Computed values

| Compound | Case | Functional | Remark | Solute-induced increase in specific grain boundary resistance [fΩ m²] | Area-normalized resistance [fΩ m²] | Mean electron reflectance [%] | Landauer G/A [×10¹⁵ S/m²] |
|---|---|---|---|---|---|---|---|
| Ta-doped Σ13 (431)[-111] symmetric tilt grain boundary of bcc Mo | on Mo sites, solute coverage 0.99 atoms/nm² | r2SCAN + Landauer transport | this method missed its lab check on pure metals' clean boundaries; may not be converged | 0.002 | 0.813 | 49.1 | 0.6036 |
| N-decorated Σ11 (113)[1-10] STGB of FCC Cu | interstitial, 1.18 solute atoms/nm² | r2SCAN + Landauer transport | this method missed its lab check on pure metals' clean boundaries; may not be converged | 0.155 | 0.221 | 20.0 | 0.9073 |
| Al solute at the (10-13)[1-210] STGB in hcp Ru | on Ru sites, solute coverage 1.5 atoms/nm² | r2SCAN + Landauer transport | this method missed its lab check on pure metals' clean boundaries; may not be converged | 0.087 | 0.406 | 41.7 | 1.028 |